Simulation summary

Compound, Space group, Functional, Result
Fe2CoAl intermetallic, "Pmmm, no. 47", r2SCAN, site-projected magnetic moment of Co 1.47 μB; site-projected magnetic moment of Al -0.11 μB
potassium chromium iodide K2CrI4, "I4/mmm, no. 139", r2SCAN+U+rVV10, site-projected magnetic moment of Cr 3.82 μB
chenite (Pb4CuS2O14H6), -, r2SCAN, site-projected magnetic moment of Cu 0.70 μB
Sr8InGa2, Imm2, r2SCAN, site-projected magnetic moment of Ga -0.13 μB
Ni8Zn intermetallic, "I4/mmm, no. 139", r2SCAN, site-projected magnetic moment of Zn -0.04 μB
Fe7Co intermetallic, "Immm, no. 71", r2SCAN, site-projected magnetic moment of Co 1.91 μB
ScHf3Fe8, R3m, r2SCAN, site-projected magnetic moment of Sc -0.62 μB
Rh3Pt2B2, C2/m, r2SCAN, site-projected magnetic moment of Pt 0.04 μB
Sc6NiSn2 intermetallic, "P-62m, no. 189", r2SCAN, site-projected magnetic moment of Ni 0.14 μB; site-projected magnetic moment of Sn -0.06 μB
NaTlOsF6, P312, r2SCAN, site-projected magnetic moment of Os 1.00 μB
Ca2LaSc intermetallic, "P4mm, no. 99", r2SCAN, site-projected magnetic moment of La 0.11 μB; site-projected magnetic moment of Sc 0.10 μB
La3AgIn2 intermetallic, "P-3m1, no. 164", r2SCAN, site-projected magnetic moment of Ag 0.03 μB